Relaxed structures from a DFT study of the etch step NF3(g) → F (on 1 Ru) + NF2 (on 1 Ru) (NF3 breaking its N-F bond) on bare RuO2(110)

They can include metastable forms and reference structures, such as a clean host or a free molecule. Learned potentials proposed many of the starting structures, and made any amorphous part.

A slab (F3NO72Ru36, net moment 10.3 μB), relaxed in r2SCAN+rVV10 with the first 36 atoms held:
112
Lattice="11.253 0 0 -4.1649 10.4539 0 0 0 25" pbc="T T F"
O 0 0 6
O 8.683 1.742 6
O 6.114 3.484 6
O 3.544 5.227 6
O 0.975 6.969 6
O -1.594 8.711 6
O 2.367 0.725 7.229
Ru 4.341 0.871 7.229
Ru 9.967 0.871 7.229
O 6.316 1.017 7.229
O -0.202 2.467 7.229
Ru 1.772 2.613 7.229
Ru 7.398 2.613 7.229
O 3.746 2.759 7.229
O 8.481 4.21 7.229
Ru -0.797 4.356 7.229
Ru 4.829 4.356 7.229
O 1.177 4.501 7.229
O 5.911 5.952 7.229
Ru 2.26 6.098 7.229
Ru 7.886 6.098 7.229
O -1.392 6.244 7.229
O 3.342 7.694 7.229
Ru -0.31 7.84 7.229
Ru 5.316 7.84 7.229
O 7.29 7.986 7.229
O 0.773 9.436 7.229
Ru -2.879 9.582 7.229
Ru 2.747 9.582 7.229
O 4.721 9.728 7.229
O 0 0 8.457
O 8.683 1.742 8.457
O 6.114 3.484 8.457
O 3.544 5.227 8.457
O 0.975 6.969 8.457
O -1.594 8.711 8.457
O 4.339 0.867 9.101
O 1.769 2.609 9.1
O -0.805 4.355 9.106
O 7.884 6.095 9.108
O 5.318 7.833 9.106
O 2.744 9.578 9.1
Ru 3.054 1.739 10.325
Ru 0.485 3.483 10.321
Ru 9.159 5.231 10.341
Ru 6.61 6.96 10.341
Ru 4.031 8.708 10.321
Ru 1.46 10.45 10.325
O 1.972 0.142 10.384
O 6.707 1.592 10.375
Ru 8.682 1.738 10.415
O -0.597 1.885 10.381
O 4.136 3.335 10.375
Ru 6.111 3.479 10.415
O 8.084 3.628 10.387
O 1.568 5.078 10.371
Ru 3.541 5.224 10.415
O 5.518 5.368 10.387
O -1.002 6.821 10.378
Ru 0.972 6.965 10.416
O 2.947 7.112 10.381
O 7.683 8.562 10.377
Ru -1.597 8.708 10.418
O 0.377 8.853 10.384
O 5.112 10.305 10.371
Ru 7.085 10.45 10.415
O 4.34 0.869 11.563
O 1.771 2.613 11.565
O -0.797 4.359 11.557
O 7.891 6.106 11.601
O 5.319 7.841 11.557
O 2.747 9.582 11.564
O 8.678 1.719 12.339
O 6.102 3.467 12.337
O 3.525 5.213 12.34
O 0.968 6.952 12.341
O -1.606 8.696 12.342
O 7.075 10.441 12.341
Ru 4.335 0.861 13.416
Ru 1.769 2.606 13.416
Ru -0.8 4.344 13.408
Ru 5.306 7.834 13.408
Ru 2.741 9.577 13.416
Ru 7.871 6.077 13.503
O 2.373 0.736 13.596
O 6.295 0.99 13.621
O -0.194 2.478 13.605
Ru 7.399 2.605 13.647
O 3.73 2.73 13.621
O 8.5 4.199 13.553
Ru 4.821 4.352 13.647
O 1.159 4.474 13.625
O 5.894 5.966 13.553
O -1.398 6.205 13.632
O 3.349 7.706 13.605
O 7.256 7.967 13.631
O 0.78 9.446 13.595
O 4.702 9.702 13.624
Ru 9.964 0.862 13.666
Ru 2.253 6.091 13.667
Ru -0.313 7.827 13.656
Ru -2.891 9.575 13.656
O 0.001 0.006 14.782
O 8.684 1.74 14.774
O 6.127 3.502 14.759
O 3.542 5.226 14.775
O 0.981 6.972 14.782
O -1.584 8.728 14.76
N 7.799 5.967 15.711
F 8.348 4.842 16.268
F 6.55 6.01 16.271
F 8.451 6.971 16.364
